rosiaite (O₆PbSb₂)
functional: r2SCAN meta-GGA
field gradient Vzz (O): -9.29 ×10²¹ V/m²
field gradient's asymmetry (O): 0.73
quadrupole coupling size (O): 5.75 MHz
highest NQR line (O): 1.59 MHz

F₈Na₂PaSr [#119]
functional: r2SCAN meta-GGA
field gradient Vzz (Sr): -1.38 ×10²¹ V/m²
field gradient's asymmetry (Sr): 0.00
quadrupole coupling size (Sr): 10.2 MHz
highest NQR line (Sr): 1.70 MHz
field gradient Vzz (F): 2.66 ×10²¹ V/m²
field gradient's asymmetry (F): 0.28

Cu₃Ni₂Y₂ [#12]
functional: r2SCAN meta-GGA
field gradient Vzz (Y): 5.54 ×10²¹ V/m²
field gradient's asymmetry (Y): 0.40
field gradient Vzz (Ni): -2.96 ×10²¹ V/m²
field gradient's asymmetry (Ni): 0.64
quadrupole coupling size (Ni): 11.6 MHz
highest NQR line (Ni): 6.17 MHz

Al₂YZn₁₀ [#69]
functional: r2SCAN meta-GGA
field gradient Vzz (Y): 1.52 ×10²¹ V/m²
field gradient's asymmetry (Y): 0.25
field gradient Vzz (Al): -0.53 ×10²¹ V/m²
field gradient's asymmetry (Al): 0.85
quadrupole coupling size (Al): 1.89 MHz
highest NQR line (Al): 0.512 MHz

Al₄CdMnSe₈ [#81]
functional: r2SCAN+rVV10
field gradient Vzz (Cd): 2.25 ×10²¹ V/m²
field gradient's asymmetry (Cd): 0.00
field gradient Vzz (Mn): 1.82 ×10²¹ V/m²
field gradient's asymmetry (Mn): 0.00
quadrupole coupling size (Mn): 14.5 MHz
highest NQR line (Mn): 4.36 MHz

Al₃LaRh₂ [#63]
functional: r2SCAN meta-GGA
field gradient Vzz (La): -13.3 ×10²¹ V/m²
field gradient's asymmetry (La): 0.64
quadrupole coupling size (La): 66.0 MHz
highest NQR line (La): 13.5 MHz
field gradient Vzz (Rh): -9.79 ×10²¹ V/m²
field gradient's asymmetry (Rh): 0.31

P₄W₅ [#87]
functional: r2SCAN meta-GGA
field gradient Vzz (P): 6.00 ×10²¹ V/m²
field gradient's asymmetry (P): 0.72

CuGaMg₂Se₄ [#121]
functional: r2SCAN meta-GGA
field gradient Vzz (Se): 18.6 ×10²¹ V/m²
field gradient's asymmetry (Se): 0.29

CuGa₂LaMg [#119]
functional: r2SCAN meta-GGA
field gradient Vzz (La): 9.18 ×10²¹ V/m²
field gradient's asymmetry (La): 0.00
quadrupole coupling size (La): 45.7 MHz
highest NQR line (La): 9.80 MHz
field gradient Vzz (Mg): -0.67 ×10²¹ V/m²
field gradient's asymmetry (Mg): 0.00

AsGaLaNi₂ [#129]
functional: r2SCAN meta-GGA
field gradient Vzz (La): 3.94 ×10²¹ V/m²
field gradient's asymmetry (La): 0.00
quadrupole coupling size (La): 19.6 MHz
highest NQR line (La): 4.21 MHz
field gradient Vzz (Ga): -2.64 ×10²¹ V/m²
field gradient's asymmetry (Ga): 0.00

F₂H₄N₂Sn [#12]
functional: r2SCAN+rVV10
field gradient Vzz (F): 9.71 ×10²¹ V/m²
field gradient's asymmetry (F): 0.05

AlCu₂Pt₂Ti₂Zn [#115]
functional: r2SCAN meta-GGA
field gradient Vzz (Cu): 0.68 ×10²¹ V/m²
field gradient's asymmetry (Cu): 0.76
quadrupole coupling size (Cu): 3.64 MHz
highest NQR line (Cu): 1.99 MHz
field gradient Vzz (Zn): -0.03 ×10²¹ V/m²
field gradient Vzz (Al): -0.03 ×10²¹ V/m²

Gd2Ir2Cu [Immm]
functional: r2SCAN meta-GGA
field gradient Vzz (Gd): -13.2 ×10²¹ V/m²
field gradient's asymmetry (Gd): 0.89
quadrupole coupling size (Gd): 404 MHz
highest NQR line (Gd): 227 MHz
field gradient Vzz (Cu): 6.45 ×10²¹ V/m²
field gradient's asymmetry (Cu): 0.20

Al₂BaMg₃ [#12]
functional: r2SCAN meta-GGA
field gradient Vzz (Ba): 3.18 ×10²¹ V/m²
field gradient's asymmetry (Ba): 0.67
quadrupole coupling size (Ba): 18.1 MHz
highest NQR line (Ba): 9.74 MHz

SrCaPt4 [F-43m]
functional: r2SCAN meta-GGA
field gradient Vzz (Sr): 0.00 ×10²¹ V/m²
field gradient Vzz (Ca): 0.00 ×10²¹ V/m²

Ca₂Ga₅Pd₄ [#69]
functional: r2SCAN meta-GGA
field gradient Vzz (Ca): 3.79 ×10²¹ V/m²
field gradient's asymmetry (Ca): 0.13
quadrupole coupling size (Ca): 3.73 MHz
highest NQR line (Ca): 0.799 MHz
field gradient Vzz (Pd): -2.23 ×10²¹ V/m²
field gradient's asymmetry (Pd): 0.99

SrAg2CrF8 [P2/m]
functional: r2SCAN+U
field gradient Vzz (Ag): -8.21 ×10²¹ V/m²
field gradient's asymmetry (Ag): 0.69
field gradient Vzz (Sr): 7.64 ×10²¹ V/m²
field gradient's asymmetry (Sr): 0.41
quadrupole coupling size (Sr): 56.3 MHz
highest NQR line (Sr): 9.26 MHz

Ba2Yb(BO3)2Cl [P21/m]
functional: r2SCAN meta-GGA
field gradient Vzz (Cl): -1.31 ×10²¹ V/m²
field gradient's asymmetry (Cl): 0.78
quadrupole coupling size (Cl): 2.59 MHz
highest NQR line (Cl): 1.42 MHz

ZnPaF6 [Fm-3m]
functional: r2SCAN meta-GGA
field gradient Vzz (Zn): 0.00 ×10²¹ V/m²
field gradient Vzz (Pa): 0.00 ×10²¹ V/m²
field gradient Vzz (F): 6.80 ×10²¹ V/m²
field gradient's asymmetry (F): 0.00

F₁₂Mn₄Na₃ [#204]
functional: r2SCAN+U
field gradient Vzz (Na): 1.90 ×10²¹ V/m²
field gradient's asymmetry (Na): 0.27
quadrupole coupling size (Na): 4.77 MHz
highest NQR line (Na): 2.41 MHz
field gradient Vzz (Mn): 1.22 ×10²¹ V/m²
field gradient's asymmetry (Mn): 0.00

CrIr₅Mo₂ [#38]
functional: r2SCAN meta-GGA
field gradient Vzz (Cr): -1.60 ×10²¹ V/m²
field gradient's asymmetry (Cr): 0.78
quadrupole coupling size (Cr): 5.79 MHz
highest NQR line (Cr): 3.18 MHz

InSiSr [#194]
functional: r2SCAN meta-GGA
field gradient Vzz (In): 4.80 ×10²¹ V/m²
field gradient's asymmetry (In): 0.00
quadrupole coupling size (In): 89.5 MHz
highest NQR line (In): 14.9 MHz
field gradient Vzz (Si): -0.87 ×10²¹ V/m²
field gradient's asymmetry (Si): 0.00

Al₃Cu₂Hf₃Ni [#189]
functional: r2SCAN meta-GGA
field gradient Vzz (Al): 0.66 ×10²¹ V/m²
field gradient's asymmetry (Al): 0.12
quadrupole coupling size (Al): 2.35 MHz
highest NQR line (Al): 0.702 MHz

Hg3BeSe4 [I-42m]
functional: r2SCAN+rVV10
field gradient Vzz (Be): 0.00 ×10²¹ V/m²
field gradient Vzz (Se): -3.07 ×10²¹ V/m²
field gradient's asymmetry (Se): 0.49